Simulation summary

[r²SCAN] zinc-blende Si₀.₅Ge₀.₅ (F4̄3m), phosphorus–vacancy defect pair (PGe–VSi), ordered phase of the alloy, minimum-energy defect configuration at each q (remark: not checked against measurements): lowest diagonal component of the elastic dipole tensor in its principal axes, for charge state +1 and a Fermi level at the valence band edge (positive if it swells the crystal) = -13.4 eV, second-largest principal value of the elastic dipole tensor Pij at q = +1 with the Fermi level at the valence band edge (positive sign for expansion) = -13.4 eV, most positive principal value of the elastic dipole tensor for charge state +1, Fermi level pinned at the VBM (positive for an expansive defect) = 5.2 eV
[r2SCAN+rVV10] fluorinated m-ZrO₂(1̄11), F areal density 18.0 × 10¹⁴ cm⁻², ligand transfer F* + GaCl3 → Cl* + GaFCl2, which hands Cl to a top Zr atom (originally bonded to 5 F and 3 O), A = 1.33 nm² per surface cell (remark: other bonds change too; the starting site has a lower form; the surface is metastable, as it has a lower form): r(Cl-Zr) at the TS, bond formed = 2.46 Å, r(Ga-F) at the TS, bond formed = 1.91 Å, Ga-Cl separation at the saddle point (bond broken in the reaction) = 2.74 Å, lower bound on the imaginary frequency of the transition state = 65 cm-1
[harmonic transition-state theory on optB88-vdW//rev-vdW-DF2] the reaction MoCp(CO)2(NO)* → MoCp(CO)(NO)* + CO* on Mo(110) precovered with 11.4 H per nm², 1.75 nm² cell (remark: the same calculation in rev-vdW-DF2 missed its lab check on clean surfaces' barriers; the barrier may be too high, as the path starts above the reactants' lowest state; may be too fast, as any rise to the separated fragments isn't counted): log10 of the reactive sticking probability at 300 °C, assuming no blocking by the layer = 0.0
[HSE06 on r2SCAN geometries] amorphous In-Ga-Zn oxide (In:Ga:Zn = 1:3:2), O atom (bonded to 1 In, 1 Ga and 1 Zn; 3.94 Å from the defect) at interstitial H (charge -1; as a hydroxyl; nearest metals Zn at 2.2 Å, Ga at 2.5 Å, Ga at 2.7 Å, In at 2.8 Å and Ga at 3.0 Å) (remark: such values missed their lab check; a learned potential made the glass; it may ionize in a larger cell; metals trap two of the electrons, and in HSE06 such forms are almost never as stable as charge +1; includes a lasting rearrangement of the glass): ¹⁷O quadrupole coupling C_Q (eQV_zz/h) = 3.95 MHz
[r2SCAN-D4//ωB97X-D3(BJ)] gas-phase dissociation SiCl3(NHMe) → SiCl3 + NHMe (remark: not checked against measurements): bond dissociation energy D_0 = 4.08 eV
[rev-vdW-DF2] gaseous NbBr5 in the saturated vapor over solid Nb2Br10, molecular crystal, space group P-1, 1 formula unit per primitive cell (remark: this method missed its lab check on differences between like compounds; melting and decomposition are ignored; this functional's sublimation energies depend on the pseudopotentials): mole fraction x at the 1 Torr vapor-pressure temperature = 1
[DD-PBE0] an interstitial O2 molecule in amorphous InGaZnO4, at a site beside a void where it rests at charge 0 as a triplet O2 molecule, with O bonded to no metal, and O bonded to no metal (remark: a learned potential made the glass; not checked against measurements, and a related check on crystals missed; one site in one model; includes a lasting rearrangement of the glass): E_CBM - E(0/−2) = 1.02 eV, E_CBM - E(0/−1) = 1.40 eV
[PBE0-D3(BJ)] gaseous Zr(NMe2)3(acac), acac: acetylacetonato: Zr-N bond distance, center to ligand = 2.058 Å, min. d(Zr-O) (central atom–ligand) = 2.173 Å, upper end of the range of central Zr to ligand O distances = 2.186 Å, IAO partial charge of the central Zr atom = 1.48 e, Bader charge of the central Zr atom = 2.50 e